Simulation summary

- amorphous HfO2 film surface with an areal OH density of 6.7/nm², reaction [C3H3N2]H* + HfCl4 → [C3H3N2]HfCl3* + HCl at a full inhibitor layer of imidazole (bound by imidazole + OH* → C3H3N2* + H2O; 3.3 per nm²), surface cell area 1.19 nm², p = 10 Pa: transition-state theory on r2SCAN+rVV10 (remark: not checked against measurements; an unconfirmed saddle; one patch of a glass that a learned potential made; with estimated vibrations) lg(k/s⁻¹) for the reaction starting from the adsorbed state, 250 °C -7.0
- amorphous SiO2 with 4.1 OH per nm², reaction Ru(tmm)(CO)3 → Ru(tmm)(CO)2* + CO (Ru(tmm)(CO)3 = tricarbonyl(trimethylenemethane)ruthenium) at a full inhibitor layer of octylphosphonic acid (bound by OctPO3H2 + OH* → PC8H18O3* + H2O; 4.1 per nm²), 1.45 nm² cell, gas at 10 Pa: transition-state theory on rev-vdW-DF2//r2SCAN+rVV10 (remark: not checked against measurements; from a constrained structure, not a true saddle; one patch of a glass that a learned potential made; the slab has a lower form; with estimated vibrations) lg(k/s⁻¹) for the reaction starting from the adsorbed state, 250 °C -51.2
- pristine W(110), reaction [C4H9S]* + HfCpCl3 → Cl* + [C4H9S]Hf(C5H5)Cl2 (HfCpCl3 = trichloro(cyclopentadienyl)hafnium) at a full inhibitor layer of butanethiol (bound by BuSH → C4H9S* + ½ H2; 6.1 per nm²), less one molecule per cell,, surface cell area 1.48 nm², p = 10 Pa: transition-state theory on optB88-vdW//r2SCAN+rVV10 (remark: not checked against measurements; from a constrained structure, not a true saddle; the reference layer relaxed to a lower form; with estimated vibrations) lg(k/s⁻¹) for the reaction starting from the adsorbed state, 250 °C -6.5